Crystal	Space group	Case	Functional	Remark	Result
anatase TiO2	I4_1/amd, tetragonal	Co on the Ti site, charge +2, spin 3/2, about C1 symmetry, nucleus: O with 1 Co at 1.83 Å and 2 Ti at 2.16 to 2.32 Å, 1.83 Å from the atom with the most spin	HSE	a lower, rearranged state exists	¹⁷O HFC principal value Aii (lowest in magnitude) 21.4 MHz; intermediate-magnitude principal value of the ¹⁷O hyperfine tensor 23.2 MHz; ¹⁷O principal hyperfine coupling constant (largest in magnitude) -107 MHz; core correction A1c to the ¹⁷O Fermi-contact hyperfine coupling 37.0 MHz
Ru(EtCp)(dmpd) adsorbed on Ru(10-15) precovered with 1.2 dmpd per nm²	-	1.69 nm² cell, dmpd: 2,4-dimethylpentadienyl	RPBE//rev-vdW-DF2	the same calculation in rev-vdW-DF2 missed its lab check on clean surfaces	adsorption energy ΔE_ads (exothermic negative) 1.90 eV; change in adsorption energy relative to the clean surface (positive = weaker binding) 3.44 eV
reactant complex of the gas-phase ligand exchange Sc(N(CH3)2)3 + SiH2Cl2 → Sc(N(CH3)2)2Cl + SiH2ClN(CH3)2	-	singlet state	ωB97X-D3(BJ)	-	Si–N distance (bond formed in the reaction) 1.84 Å; Si-N MBO (bond formed on reaction) 0.81
reaction CoCp2(g) → Co(s) + 5/3 C6H6(g)	-	-	ωB97M-V with measured sublimation enthalpies	this method missed its lab check	ΔH_rxn(298 K) -2.13 eV
bare (110)-oriented Mo	-	loss peak (mostly the C-H stretch of CH3 bonded to N; the lower in wavenumber of 2 such) in the infrared difference spectrum (after less before, reacting groups only, field normal to the surface, 20 cm-1 line width) of the step NMe2* + H* → HNMe2 (earlier: HNMe2 dissociates at a bond to H), supercell cross-section 1.1 nm²	r²SCAN+rVV10	such values missed their lab check in r2SCAN+rVV10; the product may have lower forms	band position (harmonic approximation) 2871 cm-1
Cl atom on Ni-terminated δ-Ni2Si(100) with axes b < a < c and a precoverage of 13.4 Si atoms nm⁻²	-	cell cross-section 1.05 nm^2	r²SCAN+rVV10//rev-vdW-DF2	the same calculation in rev-vdW-DF2 missed its lab check on clean surfaces; the surface itself rearranges	adsorption energy ΔE_ads (exothermic negative) -4.16 eV; change in adsorption energy relative to the clean surface (positive = weaker binding) -0.48 eV
amorphous In-Ga-Zn-O (In:Ga:Zn = 2:1:2)	-	Ga atom (bonded to 4 O at 1.84 to 1.93 Å), defect-free quenched configuration #5	r²SCAN with semicore states	such values missed their lab check; a learned potential made the glass	⁷¹Ga quadrupolar coupling constant C_Q 19.6 MHz
Cl-covered monoclinic HfO2(-111), 9.2 Cl atoms/nm²	-	reaction Hf* + 4 Cl* + 3 CH3COOH(g) → Hf vacancy + HfCl(CH3COO)3(g) + 3 HCl(g) at a top Hf atom (originally bonded to 4 O and 3 Cl), 1.31 nm^2 surface supercell	ωB97M-V//r²SCAN+rVV10	r2SCAN+rVV10 missed its lab check on which materials etch; includes the strain of a crowded layer; may include a rearrangement of the surface	overall reaction energy per atom removed 1.23 eV
4H-SiC	P63mc	As on Si's site next to interstitial C, in its lowest form at each charge	r²SCAN	not checked against measurements	Ω_rel for q = -1 with EF at the valence-band maximum 14.7 Å3; relaxation volume in charge state -1 with the Fermi level at the conduction band minimum 14.3 Å3; sensitivity of the defect formation energy to biaxial tensile strain in the (001) plane, charge state -1, electron chemical potential at the VBM -450 meV/%; dE_f/dε for uniaxial stress ∥ [100] (ε > 0 in tension, q = -1, EF = E_VBM, min. over orientations) -269 meV/%; formation energy change per unit tensile strain under [100] uniaxial stress, highest value over orientations, q = -1, EF at the valence band maximum -18 meV/%
interstitial Rh in amorphous TiSi2O6	-	+3 charge state, Fermi level at the middle of the gap, averaged over supercells using the most stable site in each	r²SCAN+rVV10 on r²SCAN geometries	not checked against measurements; a learned potential made the glass	formation energy in the Rh-rich limit (bulk Rh reference) 3.32 eV; formation energy with μ_Rh set to the energy of an isolated Rh atom -2.47 eV
SiH3CH3(ads) → CH3(ads) + SiH3(ads) on Si-terminated TiSi2(111) (C54 phase) precovered with 1.7×10¹⁴ C6H6 per cm²	-	cell cross-section 1.82 nm^2	harmonic transition-state theory on optB88-vdW//rev-vdW-DF2	the same calculation in rev-vdW-DF2 missed its lab check on clean surfaces' barriers	lg(k_rev/s⁻¹) at 300 °C, site-normalised, unit coverages 6.0; base-10 logarithm of the reaction probability per incident gas molecule at 300 °C, if not blocked by the layer -7.5
bare Cu(111)	-	reaction OH* → O* + H* (ligand's decomposition on a metal; following H2O → OH* + H), 0.88 nm² cell	rev-vdW-DF2//r²SCAN+rVV10	not checked against measurements	E_act 1.63 eV; reverse reaction barrier 0.94 eV
a single Ag adatom at an A step (with a square microfacet) of Zr(0001)	-	-	transition-state theory on r²SCAN+rVV10 with PBEsol's prefactor	this method missed its lab check on barriers; the slab's magnetism may be an artefact; only a scale, as the barrier is under 3 kT	adatom jump rate per path on the terrace at 100 °C 1.1e+11 s⁻¹; adatom jump rate per path on the terrace at 250 °C 2.2e+11 s⁻¹; adatom jump rate per path on the terrace at 400 °C 3.3e+11 s⁻¹
amorphous In-Zn-O with In:Zn = 1:5	-	O atom (bonded to 4 Zn; 3.18 Å from the defect) at interstitial H (charge -1; as H on metal; nearest metals Zn at 1.7 Å, Zn at 1.7 Å, Zn at 1.9 Å, Zn at 3.1 Å and Zn at 3.2 Å)	LAK on r²SCAN geometries	such values missed their lab check; a learned potential made the glass; usually not the lowest form at this charge; the sign means little, as η is near 1	¹⁷O quadrupolar coupling constant C_Q -2.96 MHz
intermediate in the aqueous cleavage of the B-O bond of B(OH)2-OSi(OH)3 (a cluster model of borosilicate glass) by F⁻	-	2 further explicit waters, etchant at 1 mol/L, associative path; at this point: adduct	ωB97M-V/SMD//B3LYP-D4	-	B–O(leaving group) Wiberg bond index 0.77; charge of the central B in Knizia's intrinsic atomic orbital scheme 0.94 e; intrinsic atomic orbital (IAO) charge of the departing oxygen -0.93 e; Wiberg bond index of the newly formed B–F bond 0.68
wurtzite GaN	P6_3mc, hexagonal	P–Cd complex (P_N–Cd_Ga), charge 0, spin 1/2, about Cs symmetry, nucleus: Cd with 3 N at 2.12 to 2.13 Å and 1 P at 2.42 Å, part of the defect, 2.42 Å from the atom with the most spin	PBEsol on HSE06 geometries	the isotropic part lacks core polarization	A_iso(¹¹¹Cd) 138 MHz; b(¹¹¹Cd) [A∥ = a + 2b] -68.3 MHz